{"compound": "Sr3Au4Cu2", "space_group": "C2/m", "system": "Mn substituting for Cu, 1 in 6", "method": "HSE06", "substitutional energy [eV]": 0.37}
{"compound": "L12 Pt3In", "space_group": "Pm-3m", "system": "Cu substituting for In, 1 in 8", "method": "HSE06", "substitutional energy [eV]": 1.85}
{"compound": "hexagonal ruthenium triiodide (RuI3)", "space_group": "P63/mcm, #193", "system": "point defect Co_Ru, 1 in 6", "method": "PET-OMat-S (machine-learned potential)", "remark": "doubtful: it includes the strain energy of another functional's geometry", "substitutional energy [eV]": -0.01}
{"compound": "tetragonal MnInCu2Se4", "space_group": "I-42m, #121", "system": "point defect Mg_In, 1 in 4", "method": "r²SCAN", "substitutional energy [eV]": -0.67}
{"compound": "LaYIn6", "space_group": "P4/mmm", "system": "Al substituting for In (next to 8 In, 2 La and 2 Y), 1 in 24", "method": "LDA", "remark": "doubtful: it includes the strain energy of another functional's geometry", "substitutional energy [eV]": 0.33}
{"compound": "CdHgZn2Te4", "space_group": "Pmm2", "system": "Mg substituting for Zn, 1 in 8", "method": "r²SCAN", "substitutional energy [eV]": -0.99}
{"compound": "andalusite (Al2SiO5)", "system": "point defect Pb_Al (5-fold site), 1 in 8", "method": "MACE-MPA-0 (machine-learned potential)", "substitutional energy [eV]": 7.44}
{"compound": "KCl3", "space_group": "P-1", "system": "I substituting for Cl (4-fold site), 1 in 24", "method": "rev-vdW-DF2", "remark": "doubtful: it includes the strain energy of another functional's geometry", "substitutional energy [eV]": -0.46}
{"compound": "tetragonal SnIn2Au4Sb", "space_group": "I4/mmm, #139", "system": "point defect Ga_Sn, 1 in 4", "method": "PBEsol", "remark": "doubtful", "substitutional energy [eV]": 0.04}
{"compound": "Rh6Al2B", "space_group": "Fm-3m", "system": "Sn substituting for Al, 1 in 8", "method": "HSE06", "remark": "doubtful", "substitutional energy [eV]": 0.47}
{"compound": "trigonal In3Pd2", "space_group": "P-3m1, #164", "system": "point defect Y_Pd, 1 in 18", "method": "HSE06", "substitutional energy [eV]": 2.28}
{"compound": "zircon scandium orthovanadate", "system": "point defect Re_Sc, 1 in 6", "method": "HSE06", "remark": "doubtful: it includes the strain energy of another functional's geometry", "substitutional energy [eV]": 8.97}
{"compound": "tetragonal InCu2BaS4", "space_group": "I-42m, #121", "system": "point defect Al_In, 1 in 4", "method": "r²SCAN", "substitutional energy [eV]": -1.35}
{"compound": "orthorhombic ordered Ga0.75Al0.25Sb", "space_group": "C2221, #20", "system": "point defect Pb_Al, 1 in 4", "method": "mBEEF", "remark": "doubtful: it includes the strain energy of another functional's geometry", "substitutional energy [eV]": 1.34}
{"compound": "orthorhombic PdSi2P3", "space_group": "Imm2, #44", "system": "point defect S_P (next to 2 Pd and 2 Si), 1 in 15", "method": "PET-OMat-S (machine-learned potential)", "substitutional energy [eV]": 0.20}
{"compound": "Al6P5As", "space_group": "C222", "system": "Zn substituting for Al (next to 1 As and 3 P), 1 in 24", "method": "MACE-MPA-0 (machine-learned potential)", "substitutional energy [eV]": 0.73}
{"compound": "hexagonal ordered Ba0.75Sr0.25", "space_group": "P-6m2, #187", "system": "point defect Cs_Ba (next to 12 Ba), 1 in 27", "method": "PBEsol", "substitutional energy [eV]": 0.58}
{"compound": "Lu2ScAlO6", "space_group": "C2/m", "system": "Ti substituting for Sc, 1 in 4", "method": "SevenNet-l3i5 (machine-learned potential)", "substitutional energy [eV]": 1.24}
{"compound": "Nb3CrAl2C2", "space_group": "P3m1", "system": "Zn substituting for Al (15-fold site), 1 in 8", "method": "r2SCAN+SOC", "substitutional energy [eV]": 0.56}
{"compound": "Ni3N", "space_group": "P6322", "system": "Mg substituting for Ni, 1 in 18", "method": "BEEF-vdW", "remark": "doubtful: it includes the strain energy of another functional's geometry", "substitutional energy [eV]": -0.71}
{"compound": "orthorhombic ordered Mg0.75Zn0.25O", "space_group": "Imm2, #44", "system": "point defect Ga_Zn, 1 in 4", "method": "PET-MAD-S 1.6 (machine-learned potential)", "substitutional energy [eV]": 0.76}
{"compound": "trigonal mercury monoxide (HgO)", "space_group": "P3221, #154", "system": "point defect Ni_Hg, 1 in 12", "method": "TM", "remark": "doubtful: it includes the strain energy of another functional's geometry", "substitutional energy [eV]": -0.02}
{"compound": "monoclinic In3Ag2Au3", "space_group": "C2/m, #12", "system": "point defect Sn_In (next to 4 Ag and 6 Au), 1 in 9", "method": "r2SCAN+SOC", "remark": "doubtful: it includes the strain energy of another functional's geometry", "substitutional energy [eV]": 0.38}
{"compound": "tetragonal SnAg3", "space_group": "I4/mmm, #139", "system": "point defect Zn_Ag (site 1 of 2), 1 in 24", "method": "HSE06", "substitutional energy [eV]": 0.22}